| compound | space group | system | theory | result |
|---|---|---|---|---|
| rhombohedral intermetallic V₄Mn | R3̄m | on the lattice of V4W | EV93 | near-Fermi-level density of states (DOS, window half-width ≈ 0.2 eV) 1.294 states/eV per atom |
| monoclinic Si₂HCl₅ | P2₁/c | at 1 GPa | HSEsol | calculated Eg^dir 5.854 eV; hole effective mass mh* harmonically averaged over directions 2.393 m₀ |